According to harmonic transition-state theory on rev-vdW-DF2, the reaction Ta(NH2)Cl* + H* → Ta(NH2)* + HCl* on N-terminated ε-TaN(10-11) (remark: this method missed its lab check on barriers; freeing the products takes more than this barrier; only an estimate, as no saddle converged; a reactant or product has no intact minimum) has a log10 of the forward rate constant in s⁻¹ at 200 °C, per site at unit coverages of -18.7, a log10 of the forward rate constant in s⁻¹ at 300 °C, per site at unit coverages of -13.1 and a log10 of the forward rate constant in s⁻¹ at 400 °C, per site at unit coverages of -9.1.

At the harmonic transition-state theory on rev-vdW-DF2 level, the surface reaction CoH(PF3)3_ads → CoH(PF3)2_ads + PF3_ads at the Co/Si-terminated (100) surface of CoSi (remark: this method missed its lab check on barriers) shows a log10 of the rate constant of the forward reaction in s⁻¹ at 200 °C of 9.1, a log10 of the rate constant of the forward reaction in s⁻¹ at 300 °C of 9.7, a log10 of the rate constant of the forward reaction in s⁻¹ at 400 °C of 10.1 and a log10 of the reverse rate constant in s⁻¹ at 300 °C, per site at unit coverages of -2.1.

At the harmonic transition-state theory on r2SCAN+rVV10//rev-vdW-DF2 level, CH3CHO* → CH2CHO* + H* on Cu(111) (remark: the same calculation in rev-vdW-DF2 missed its lab check on barriers) shows a log10 of the rate constant of the forward reaction in s⁻¹ at 200 °C of 5.0, a log10 of the rate constant of the forward reaction in s⁻¹ at 300 °C of 6.1, a log10 of the rate constant of the forward reaction in s⁻¹ at 400 °C of 6.9, a log10 of the reverse rate constant in s⁻¹ at 300 °C, per site at unit coverages of 5.4 and a log10 of the reactive sticking coefficient at 300 °C of -5.4.

According to harmonic transition-state theory on optB88-vdW//rev-vdW-DF2, the dissociation of adsorbed Co(PF3)3 into adsorbed Co(PF3)2 and PF3 on the Si-terminated CoSi2(111) surface (remark: the same calculation in rev-vdW-DF2 missed its lab check on barriers; no saddle, as the path falls straight to the products) has a log10 of the rate constant of the forward reaction in s⁻¹ at 200 °C of 7.4, a log10 of the rate constant of the forward reaction in s⁻¹ at 300 °C of 8.3, a log10 of the rate constant of the forward reaction in s⁻¹ at 400 °C of 8.9 and a log10 of the reverse rate constant in s⁻¹ at 300 °C, per site at unit coverages of 1.1.

According to harmonic transition-state theory on rev-vdW-DF2, the reaction AlH3F* + RuF4* → RuHF4* + AlH2F* on Al-terminated RuAl(100) (remark: this method missed its lab check on barriers; the barrier may be too low, as DFT didn't follow the whole path) has a log10 of the forward rate constant in s⁻¹ at 200 °C, per site at unit coverages of -5.0, a log10 of the forward rate constant in s⁻¹ at 300 °C, per site at unit coverages of -1.7, a log10 of the forward rate constant in s⁻¹ at 400 °C, per site at unit coverages of 0.6 and a log10 of the reverse rate constant in s⁻¹ at 300 °C, per site at unit coverages of 5.1.

According to harmonic transition-state theory on r2SCAN+rVV10//rev-vdW-DF2, the reaction CC(O)O* → CO2* + C* on Ru(0001) (remark: the same calculation in rev-vdW-DF2 missed its lab check on barriers) has a log10 of the rate constant of the forward reaction in s⁻¹ at 200 °C of 8.7, a log10 of the rate constant of the forward reaction in s⁻¹ at 300 °C of 9.5, a log10 of the rate constant of the forward reaction in s⁻¹ at 400 °C of 10.1 and a log10 of the reverse rate constant in s⁻¹ at 300 °C, per site at unit coverages of 5.1.

At the harmonic transition-state theory on rev-vdW-DF2 level, CHNH* → CH* + NH* on the Ni/Si-terminated NiSi(010) surface (b < a < c) (remark: this method missed its lab check on barriers) shows a log10 of the rate constant of the forward reaction in s⁻¹ at 200 °C of -0.4, a log10 of the rate constant of the forward reaction in s⁻¹ at 300 °C of 1.9, a log10 of the rate constant of the forward reaction in s⁻¹ at 400 °C of 3.6 and a log10 of the reverse rate constant in s⁻¹ at 300 °C, per site at unit coverages of -4.1.

According to harmonic transition-state theory on rev-vdW-DF2, the reaction Al(C2H5)(Cp)* → Al(C2H5)* + (Cp)* on Al-terminated Al3Ta(110) (remark: this method missed its lab check on barriers; the saddle has no imaginary mode on a rigid slab) has a log10 of the rate constant of the forward reaction in s⁻¹ at 200 °C of 9.6, a log10 of the rate constant of the forward reaction in s⁻¹ at 300 °C of 10.1, a log10 of the rate constant of the forward reaction in s⁻¹ at 400 °C of 10.5 and a log10 of the reverse rate constant in s⁻¹ at 300 °C, per site at unit coverages of 10.3.